DFT results

* Sr3Zn3Ga (space group C2/m): DFT-r2SCAN mean Bader effective charge QB of Sr 1.26 e, mean Bader effective charge QB of Zn -0.96 e, mean Bader effective charge QB of Ga -0.90 e
* SrZnGa2 (space group Pnma): DFT-r2SCAN number of electrons in occupied 3d states per Zn atom 10, band center ε_3d − EF of occupied Zn states -7.29 eV, number of electrons in occupied 4s states per Ga atom 1.3, band center ε_4s − EF of occupied Ga states -6.28 eV, number of electrons in occupied 4p states per Ga atom 2.8, band center ε_4p − EF of occupied Ga states -2.29 eV
* Ca3MgZn3 (space group P21/m): DFT-r2SCAN ρλ along the worst axis 26.4 ×10⁻¹⁶ Ω m²
* beta-LaNi5H7: DFT-r2SCAN Bader volume averaged over La sites 19.3 Å³, Bader volume averaged over Ni sites 11.5 Å³, Bader volume averaged over H sites 4.2 Å³
* PtCu2Au (space group P4/mmm): DFT-r2SCAN number of electrons in occupied 5d states per Pt atom 9.3, band center ε_5d − EF of occupied Pt states -2.78 eV, number of electrons in occupied 3d states per Cu atom 9.8, band center ε_3d − EF of occupied Cu states -2.27 eV, number of electrons in occupied 5d states per Au atom 9.7, band center ε_5d − EF of occupied Au states -4.72 eV
* La6Au2N (space group P2_1/c): DFT-r2SCAN plasma frequency 1.74 eV, square root of the mean-square Fermi velocity 2.04 ×10⁵ m/s, figure of merit ρ0λ 35.4 ×10⁻¹⁶ Ω m², lowest free-carrier plasma energy 1.58 eV, highest plasma frequency ωp in any direction 1.82 eV, ρλ along the most favorable axis 32.3 ×10⁻¹⁶ Ω m²
* Hf2TiAgC (space group P4/mmm): DFT-r2SCAN Bader volume averaged over Hf sites 15.0 Å³, Bader volume averaged over Ti sites 11.6 Å³, Bader volume averaged over Ag sites 28.0 Å³, Bader volume averaged over C sites 14.2 Å³
* Ho2Cu2O2SeS (space group P4mm): DFT-r2SCAN conduction-band effective mass parallel to the ab plane 0.29 m₀, electron m* (∥ c) 0.49 m₀
* Fr2O2 (francium peroxide) (space group Immm): r2SCAN+rVV10 main component Vzz of the EFG tensor at Fr 3.71 ×10²¹ V/m², EFG asymmetry parameter η at the Fr site 0.84, main component Vzz of the EFG tensor at O 29.2 ×10²¹ V/m², EFG asymmetry parameter η at the O site 0.04, absolute value of the nuclear quadrupole coupling constant of oxygen 18.1 MHz, highest pure quadrupole resonance frequency of oxygen 5.42 MHz
* Sr2NiIrO6 (space group P1): r2SCAN+U distance to the convex hull 0.0 meV/atom, density 7.12 g/cm^3, spin-orbit-corrected formation energy per atom -2.021 eV per atom
* LaPtGa2Ge (space group I4mm): DFT-r2SCAN (remark: metallic, and in good metals electrons carry most of the heat) bulk/shear modulus ratio 2.10, compressional wave velocity 4.19 km s⁻¹, transverse speed of sound 2.26 km s⁻¹, vm 2.53 km s⁻¹, θD 276 K, minimum lattice thermal conductivity κ_min 0.66 W/mK
* MgTiB4 (space group P6/mmm): DFT-r2SCAN Bader volume averaged over Mg sites 5.0 Å³, Bader volume averaged over Ti sites 8.3 Å³, Bader volume averaged over B sites 10.3 Å³
* Sc5Pt4Au (space group P4/mmm): DFT-r2SCAN K0 143 GPa
* Ca3MgPa2N6 (space group C2/m): DFT-r2SCAN calculated direct gap Eg,dir with spin-orbit coupling included 1.58 eV
* NdFe2Ge2 (space group I4/mmm): DFT-r2SCAN reflectance at 450 nm 40 %, reflectance at 550 nm 44 %, reflectance at 633 nm 48 %, reflectance at 650 nm 49 %
* Ba6La2Al4O15 (space group P2/c): DFT-HSE06 calculated electronic band gap 5.68 eV
* Sr4PbO5 (space group I4): DFT-r2SCAN conduction-band effective mass parallel to the ab plane 0.84 m₀, electron m* (∥ c) 0.75 m₀
* Ba3Y2H2O5 (space group Imm2): DFT-r2SCAN b-axis hole effective mass 1.5 m₀, hole mass parallel to the c-axis 2.3 m₀, effective hole mass parallel to a 3.0 m₀
* YCrF6 (space group C2/m): r2SCAN+U+rVV10 average spin moment per Cr atom including induced moments 3 Bohr magnetons
* pyrochlore Lu2Ge2O7 (space group Fd-3m): DFT-r2SCAN mean Bader effective charge QB of Lu 2.23 e, mean Bader effective charge QB of Ge 2.56 e, mean Bader effective charge QB of O -1.37 e
* Ag2AuAl (space group I4/mmm): DFT-r2SCAN calculated electronic band gap 0.00 eV
* Zr3AlS (space group Cmcm): DFT-r2SCAN Zr–S nearest-neighbor distance 2.46 Å, Zr–Al nearest-neighbor distance 2.84 Å
* BaYCuS3 (space group P2_1/m): DFT-HSE06 calculated electronic band gap 1.70 eV
* Sc4Pd5Cu (space group P4/mmm): DFT-r2SCAN modulus of rigidity 35.6 GPa, Young's modulus 97.6 GPa, Poisson's ratio ν 0.37, density 7.64 g/cm^3, K 127 GPa, AU 1.2
* Mg8IrIn2 (space group Immm): DFT-r2SCAN ρλ along the worst axis 17.4 ×10⁻¹⁶ Ω m²
* Sc2SnSe4 (space group Fd-3m): r2SCAN+rVV10 CBM effective mass 0.74 m₀
* La2YAl2 (space group P4/mbm): DFT-r2SCAN partial DOS of La 5d states at EF per eV and La atom 1.10, partial DOS of La 4f states at EF per eV and La atom 0.089, partial DOS of Y 4d states at EF per eV and Y atom 0.84, partial DOS of Al 3p states at EF per eV and Al atom 0.79
* Ag3UI2F6 (space group C2/m): r2SCAN+U shifted to the HSE06 gap long-wavelength refractive index 1.88, ε_inf 3.54, n(589 nm) 1.94, long-wavelength birefringence 0.130, birefringence (λ = 589 nm) 0.146, constringence 19
* CaC2 (calcium acetylide) (space group I4/mmm): DFT-r2SCAN (remark: elastically unstable) elastic stiffness constant C11 105 GPa, elastic stiffness constant C12 29.9 GPa, elastic stiffness constant C13 18.9 GPa, elastic stiffness constant C33 235 GPa, elastic stiffness constant C44 -0.6 GPa, elastic stiffness constant C66 45.3 GPa
* RbCeMgCl6 (space group P-31c): r2SCAN+U splitting between the top valence band and the next same-spin band 0.00 eV, magnitude of the VBM offset between spin channels 2.18 eV
* FePdSb4 (space group P2/m): DFT-r2SCAN ρλ along the worst axis 119 ×10⁻¹⁶ Ω m²
* ScCoIrAl (space group F-43m): DFT-r2SCAN absorption cross section per unit volume of a small sphere in water from 400 to 700 nm 18 μm²/μm³, absorption cross section per unit volume of a small sphere in water from 700 to 1350 nm 4.4 μm²/μm³